Computed values

formula & symmetry & case & functional & remark & result & expt. \\
\hline
tetragonal MnAl$_4$ & I4/m & - & DFT (PBEsol) & - & lattice constant a 6.229 Å; lattice constant c 3.645 Å; density 3.825 g/cm³; mean distance to the nearest neighbour 2.633 Å; shortest distance between two atoms 2.627 Å & MnAl4 (phase not stated): density = 3.624 g/cm³ (X-ray) \\
cubic Sr$_2$PdAg & Fm$\bar{3}$m & - & hybrid DFT (HSE06) & doubtful: it includes the strain energy of another functional's geometry & energy of formation -0.42 eV per atom & - \\
tetragonal Na$_2$PdH$_4$ & I4/mmm & - & MACE-MPA-0 (machine-learned potential) & - & volume 13.6 Å³ per atom & - \\
MgMn2Cl6 & C2/m & sheet, 2 layers & HISS & not the ground state & largest spin moment on one atom 4.643 μB & - \\
rhombohedral Hf$_3$Zr$_9$O$_4$ & R32 & O-site F (next to 3 Hf and 3 Zr), 1 out of 8 & DFT (PBEsol) & - & substitution energy 2.25 eV & - \\
Hf2CN4 & P-3m1 & (10-11) surface, 14.2 Å film & hybrid DFT (HSE06) & - & electron affinity 2.51 eV & - \\
hexagonal Nb$_2$CN & P$\bar{6}$m2 & (11$\bar{2}$0) surface, 7.5 Å thick layer & PET-MAD-S 1.6 (machine-learned potential) & - & surface energy 3.13 J/m² & - \\
orthorhombic SrAu$_2$SnSe$_4$ & I222 & (010) surface, 11.8 Å thick layer & HSE12s & - & ionization potential 5.49 eV & - \\
cubic Hf$_3$SiO$_8$ & P$\bar{4}$3m & neutral O vacancy (4-fold site), pure-element reservoirs, 48-atom supercell & hybrid DFT (HSE06) & - & defect formation energy 6.18 eV & - \\
monoclinic Cd$_5$S$_3$Se$_2$ & C2 & neutral Cd vacancy (site 3 of 3), supercell of 30 atoms & DFT (PBEsol) & doubtful & net spin moment of the cell 0.430 μB; largest spin moment on one atom 0.049 μB & - \\
La3Pd2NiSn3 & P31m & Ga substituting for Sn, 1 in 9 & HISS & - & density of states within about 0.4 eV of the Fermi level 0.263 states/eV per atom & - \\
SrRuGa & - & thin (101)-oriented layer, about 8 Å thick, orientation given in the ordered crystal's axes, with tin in place of the outermost gallium & hybrid DFT (HSE06) & doubtful: this k-mesh is coarse for a metal & work function 3.95 eV & - \\